Simulation summary

EAM (force field) predicts that CuTa5 (Cmmm) has a frequency of the lowest Γ-point optical mode (negative values denote imaginary frequencies) of 63.06 cm^-1.